DFT results

fluorite calcium fluoride, point defect Hᵢ, charge +1, atom: Ca with 8 F at 2.21 to 2.54 Å and 1 H at 2.26 Å, 2.3 Å from the defect / PBEsol ΔSCF on r2SCAN geometries (remark: such values missed their lab check, which had only other elements) / Ca 2p BE shift vs. pristine crystal 0.64 eV